DFT results

BiTaO4 (Pnna), interstitial Ta, in the growth that favours it most by r2SCAN with HSE06 band edges (remark: further charges may be stable) => defect formation enthalpy with the Fermi energy at midgap 1.00 eV
Bi2Mo3O12 (P21/c), Nb on Mo's site, site 4e at 0.42 0.65 0.11, in the growth that favours it most by r2SCAN with HSE06 band edges => defect formation enthalpy with the Fermi energy at midgap 0.74 eV
alpha-aluminum(III) oxide, Ge_Al center, in the growth environment that most promotes this defect by r2SCAN with HSE06 band edges => defect formation enthalpy with the Fermi energy at midgap 0.95 eV
β-tungstia (Pbcn, orthorhombic), Sb_W center, in the growth environment that most promotes this defect by r2SCAN with HSE06 band edges => defect formation enthalpy with the Fermi energy at midgap 1.59 eV
orthorhombic Ca₂VO₄Cl (Pbcm, orthorhombic), Cl_O center, 8e (0.46, 0.23, 0.62), under optimal growth conditions for forming this defect by r2SCAN with HSE06 band edges (remark: further charges may be stable) => defect formation enthalpy with the Fermi energy at midgap 1.24 eV
orthorhombic Mg₂SiO₄ (dimagnesium silicate) (Cmc2₁, orthorhombic), Al_Mg center, 4a (0, 0.36, 0.17), allowed μi giving the lowest defect ΔHf by r2SCAN with HSE06 band edges (remark: further charges may be stable) => defect formation enthalpy with the Fermi energy at midgap -0.13 eV
monoclinic lanthanum orthotantalate (P2₁/c, monoclinic), Ta_La center, in the growth environment that most promotes this defect by r2SCAN with HSE06 band edges (remark: further charges may be stable) => defect formation enthalpy with the Fermi energy at midgap -1.69 eV
Aurivillius-phase Bi₂W₂O₉ (Pbcn, orthorhombic), Bi_W center, in the growth environment that most promotes this defect by r2SCAN with HSE06 band edges => defect formation enthalpy with the Fermi energy at midgap 3.15 eV
ZrGeO4 (I41/a), Zr on Ge's site, in the growth that favours it most by r2SCAN with HSE06 band edges (remark: further charges may be stable) => defect formation enthalpy with the Fermi energy at midgap 0.54 eV
monoclinic Sr₂VN₃ (C2/c, monoclinic), native vanadium interstitial, in the growth environment that most promotes this defect by r2SCAN with HSE06 band edges => defect formation enthalpy with the Fermi energy at midgap 1.85 eV
Zn4Se3S (P-43m), Mn on Zn's site, in the growth that favours it most by r2SCAN with HSE06 band edges => defect formation enthalpy with the Fermi energy at midgap 0.18 eV
MgGaF5 (C2221), Mg on Ga's site, in the growth that favours it most by r2SCAN with HSE06 band edges (remark: further charges may be stable) => defect formation enthalpy with the Fermi energy at midgap -0.04 eV
tetragonal Tb₂Ti₂O₅S₂ (I4/mmm, tetragonal), Nb_Ti center, in the growth environment that most promotes this defect by r2SCAN with HSE06 band edges (remark: further charges may be stable) => defect formation enthalpy with the Fermi energy at midgap -0.10 eV
triclinic La₂W₂O₉ (P1̄, triclinic), W_La center, Wyckoff position 2i (0.12, 0.41, 0.27), at the chemical potential limit that most favours the defect by r2SCAN with HSE06 band edges => defect formation enthalpy with the Fermi energy at midgap -0.69 eV
orthorhombic LaGaO3 (Pnma), Mg on Ga's site, in the growth that favours it most by r2SCAN with HSE06 band edges => defect formation enthalpy with the Fermi energy at midgap -0.53 eV
PX-phase lead(II) titanate, Al_Ti center, in the growth environment that most promotes this defect by r2SCAN with HSE06 band edges (remark: further charges may be stable) => defect formation enthalpy with the Fermi energy at midgap 0.40 eV